DFT results

Ta [Im-3m], interstitial Cl at the 1/2⟨111⟩ edge dislocation, Burgers vector 1/2⟨111⟩, line along ⟨112⟩, glide plane (110), one defect per 8.0 Å of line / DFT-PBEsol / nearest-neighbor distance of Cl at the dislocation core: 2.37 angstrom / q_Löwdin(Cl) at the dislocation core: 0.34 e / distance of the lowest-energy site from the dislocation core centre: 1.4 angstrom / Voronoi excess volume of its most favourable core site before segregation: 4.9 %